| Crystal | Space group | Theory | Enthalpy of formation [eV/atom] |
|---|---|---|---|
| YIn3Cl6 | R-3 | r2SCAN+rVV10 | -1.64 |
| RbLuBr4 | Cmc21 | DFT-PBE | -1.81 |